DFT results

Q: What does HSE06 + spin-orbit coupling give for rock-salt ZrC (space group Fm-3m)?
A: The undoped Seebeck coefficient at 300 K is -9 uV/K, the undoped Seebeck coefficient at 600 K is -15 uV/K and the undoped Seebeck coefficient at 900 K is -19 uV/K.

Q: What does r2SCAN+U and HSE06 give for Y2MnO4(AsO4) (space group I-4m2) (remark: signs depend on the cell's orientation)?
A: The piezoelectric constant d15 is -1.4 pC/N and the piezoelectric constant d31 is 2.6 pC/N.

Task: estimate the r2SCAN and r2SCAN+rVV10 result for selenium monosulfide (space group C2) (remark: signs depend on the cell's orientation).
Answer: electronic EO coefficient r63^el -3.13 pm/V, electronic EO coefficient r22^el -1.72 pm/V, electronic EO coefficient r52^el -1.88 pm/V, electronic EO coefficient r41^el -2.23 pm/V, electronic EO coefficient r12^el 0.68 pm/V and electronic EO coefficient r43^el -0.37 pm/V

Task: estimate the r²SCAN result for Li4NH (space group I41/a).
Answer: ε_s 11

Q: What does r2SCAN+rVV10 give for ordered Ba0.5Sr0.5Te0.5Se0.5 (space group R3m) (at T = 300 K)?
A: The κ_ph ∥ a is 5.0 W/(m·K), the b-axis lattice thermal conductivity is 5.0 W/(m·K) and the κ_L,c is 5.6 W/(m·K).

Q: What does HSE06 give for PS3F (space group Pc)?
A: The electronic dielectric constant is 3.74, the refr. index is 1.93, the double refraction is 0.170, the reflectance R (hν < E_g) is 0.101 and the electronic polarisability is 12.8 Å³ per formula unit.

Q: What does r²SCAN give for La2GaN3 (space group C2/c)?
A: The electronic dielectric constant is 7.66, the ionic dielectric constant is 30.2, the refr. index is 2.77, the double refraction is 0.155, the reflectance R (hν < E_g) is 0.220 and the electronic polarisability is 15.4 Å³ per formula unit.

Q: What does r2SCAN+rVV10 give for Ba2AlSbSe5 (space group Cmc21) (at T = 300 K)?
A: The median phonon group velocity (heat-carrying modes, κ_max direction) is 1.4 km s⁻¹ and the median relaxation time of heat-carrying phonons along the highest-κ direction is 4.1 ps.

Q: What does r2SCAN and PBEsol+U give for Mg2ScCr3Se8 (space group R-3m)?
A: The frequency of the most intense IR-active phonon is 287 1/cm, the maximum IR mode intensity is 907 km/mol, the sum of IR intensities is 4238 km/mol and the highest polar LO phonon frequency is 310 1/cm.

Q: What does r²SCAN give for high-temperature monoclinic bismuth phosphate (at T = 600 K)?
A: The κ_lat is 1.8 W/(m·K), the isotopically pure lattice thermal conductivity is 1.8 W/(m·K), the lattice contribution to the thermal conductivity with 100 nm grains is 1.6 W/(m·K), the phonon thermal diffusivity is 0.66 mm²/s, the constant-volume volumetric heat capacity ρc_v is 2.68 MJ/(m³ K) and the heat-capacity-weighted anharmonic linewidth (% of frequency) is 7.4.

Q: What does r²SCAN give for Cu3NbTeSe3 (space group R3m)?
A: The frequency of the most intense IR-active phonon is 313 1/cm, the maximum IR mode intensity is 139 km/mol, the sum of IR intensities is 214 km/mol and the highest polar LO phonon frequency is 317 1/cm.

Q: What does r2SCAN+U and HSE06 give for SrLaMnSnO6 (space group P1)?
A: The maximum thickness-shear electromechanical coupling coefficient k² is 0.4 %, the largest effective transverse piezoelectric coefficient of a clamped film is 0.39 C m⁻² and the maximum harvesting FOM (e_31,f)²/(ε_0ε_r) is 0.87 GPa.

Task: estimate the r²SCAN result for Cs2NaAl3F12 (space group R-3m).
Answer: frequency of the most intense IR-active phonon 556 1/cm, maximum IR mode intensity 1323 km/mol, sum of IR intensities 5044 km/mol and highest polar LO phonon frequency 776 1/cm

Q: What does HSE06 give for the 2p3/2 core orbital of manganese in SrMnSbF (space group P4/nmm)?
A: The binding energy with respect to the top of the valence band is 638.08 eV.

Q: What does PBEsol on HSE06 bands + spin-orbit coupling give for electrons in Zn4Te3Se (space group P-43m)?
A: The charge-carrier drift mobility μ at a temperature of 300 K is 920 cm2/V·s, the weighted carrier mobility at 300 K is 51 cm2/V·s, the carrier diffusion coefficient at 300 K is 24 cm²/s, the momentum relaxation time at 300 K is 79 fs, the relative contribution of the acoustic branches to electrical resistivity (nearest 5%) is 0.00 and the conductivity effective mass at 300 K is 0.15 mₑ.

Q: What does HSE06 + spin-orbit coupling give for holes in the valence band of InGeTe3 (space group R-3)?
A: The thermoelectric power (TEP) at 600 K with doping of 1e+18 per cubic centimetre is 560 uV/K, the thermoelectric power (TEP) at 600 K with doping of 1e+19 per cubic centimetre is 366 uV/K, the thermoelectric power (TEP) at 600 K with doping of 1e+20 per cubic centimetre is 198 uV/K and the thermoelectric power (TEP) at 600 K with doping of 1e+21 per cubic centimetre is 83 uV/K.

Task: estimate the r2SCAN + spin-orbit coupling result for CsHgBr3 (space group P3121).
Answer: intrinsic charge-carrier density (n_i, 900 K) 1.1e+16 cm^-3

Task: estimate the r²SCAN result for MgPtTaO6 (space group P42nm).
Answer: DOS-weighted average phonon frequency ω_av 375 1/cm, Debye temperature from the mean lattice vibrational frequency 720 K, largest frequency gap in the phonon band structure 135 1/cm, zero-point vibrational energy (ZPVE) 69.8 meV per atom and c_v at 298 K 0.338 J g⁻¹ K⁻¹

Q: What does r²SCAN give for LiHoSe2 (space group R-3m)?
A: The frequency of the most intense IR-active phonon is 153 1/cm, the maximum IR mode intensity is 827 km/mol, the sum of IR intensities is 1578 km/mol and the highest polar LO phonon frequency is 316 1/cm.

Q: What does r²SCAN give for CaZrSi2O7 (space group C2) (remark: without LO-TO splitting)?
A: The ω_max(Γ) is 1038 1/cm.

Q: What does r2SCAN + spin-orbit coupling give for cobalt diphosphide (space group P21/c) (remark: The undoped crystal's own electrons and holes change the coefficient by 10 μV/K or more up to 10¹⁹ per cm³ at 600 K and up to 10²⁰ at 900 K, and the second set's often at heavier doping and lower temperature too. Those values hang on the gap, and on giving electrons and holes the same relaxation time. r2SCAN usually makes a gap too narrow. HSE06 gives these bands a gap of 0.77 eV)?
A: The undoped Seebeck coefficient along the third-best conducting direction at 300 K is 416 uV/K, the undoped Seebeck coefficient along the third-best conducting direction at 600 K is 259 uV/K and the undoped Seebeck coefficient along the third-best conducting direction at 900 K is 196 uV/K.

Task: estimate the r2SCAN+U result for Co2(TeO3)F2 (space group Pnma).
Answer: net spin moment 0.0 μB/atom

Q: What does r²SCAN give for AgCuGaF6 (space group C2/c) (at T = 300 K)?
A: The median phonon group velocity (heat-carrying modes, κ_max direction) is 1.3 km s⁻¹ and the median relaxation time of heat-carrying phonons along the highest-κ direction is 2.7 ps.

Task: estimate the r²SCAN result for Ca2PdNbO6 (space group P21/m) (at T = 600 K).
Answer: median mean free path of heat-carrying phonons 10 nm, median group velocity v_g of the heat carriers 3.3 km s⁻¹ and median phonon lifetime (heat-carrying modes) 2.9 ps

Task: estimate the r²SCAN result for 2H-silver gallium oxide (space group P63/mmc) (at T = 300 K).
Answer: cubic force at classical thermal amplitudes (% of harmonic) 17, percentage contribution of four-phonon processes to the scattering of heat-carrying phonons 12 and percentage contribution of tunneling to thermal conductivity 1

Q: What does r²SCAN give for Nb2Pd3Se8 (space group Pbam) (at 600 K)?
A: The κ_ph ∥ a is 1.3 W/(m·K), the b-axis lattice thermal conductivity is 1.0 W/(m·K) and the κ_L,c is 9.6 W/(m·K).

Task: estimate the r²SCAN result for MgTa2N4 (space group Cmcm).
Answer: highest polar LO phonon frequency 874 1/cm

Task: estimate the r2SCAN and r2SCAN+rVV10 result for Be(H2PO2)2 (space group P41212) (remark: signs depend on the cell's orientation).
Answer: electronic EO coefficient r41^el 0.00 pm/V

Task: estimate the r2SCAN and r2SCAN+rVV10 result for Ge7F16 (space group Cc).
Answer: ε_s 21

Q: What does HSE06 + spin-orbit coupling give for holes in Se2S (space group P21)?
A: The thermoelectric power (TEP) at 300 K with doping of 1e+18 per cubic centimetre is 494 uV/K, the thermoelectric power (TEP) at 300 K with doping of 1e+19 per cubic centimetre is 299 uV/K, the thermoelectric power (TEP) at 300 K with doping of 1e+20 per cubic centimetre is 128 uV/K and the thermoelectric power (TEP) at 300 K with doping of 1e+21 per cubic centimetre is 53 uV/K.

Q: What does r²SCAN give for triclinic magnesium pyroborate (at T = 600 K)?
A: The κ_ph ∥ a is 5.9 W/(m·K), the b-axis lattice thermal conductivity is 5.4 W/(m·K) and the κ_L,c is 5.2 W/(m·K).

Q: What does r2SCAN + spin-orbit coupling give for CaSnS2 (space group P21/m) (remark: The undoped crystal's own electrons and holes change the coefficient by 10 μV/K or more up to 10¹⁸ per cm³ at 900 K, and the second set's often at heavier doping and lower temperature too. Those values hang on the gap, and on giving electrons and holes the same relaxation time. r2SCAN usually makes a gap too narrow. HSE06 gives these bands a gap of 0.81 eV)?
A: The σ/τ (undoped, best-conducting axis, 300 K) is 1.6e-05 ×10¹⁸ per Ω m s, the σ/τ (undoped, best-conducting axis, 600 K) is 0.015 ×10¹⁸ per Ω m s, the σ/τ (undoped, best-conducting axis, 900 K) is 0.19 ×10¹⁸ per Ω m s, the undoped electrical conductivity normalised by relaxation time τ (second principal axis, 300 K) is 1.4e-05 ×10¹⁸ per Ω m s, the undoped electrical conductivity normalised by relaxation time τ (second principal axis, 600 K) is 0.012 ×10¹⁸ per Ω m s and the undoped electrical conductivity normalised by relaxation time τ (second principal axis, 900 K) is 0.14 ×10¹⁸ per Ω m s.